First-principles data

We ran r2SCAN+rVV10 on orthorhombic Sc₆LiCd₂Ga₃ (Immm) (remark: doubtful: it includes the strain energy of another functional's geometry) and found that its enthalpy of mixing ΔH_mix from the Fm-3m end members Sc₂CdGa and Sc₂LiGa is -9.873 meV/atom.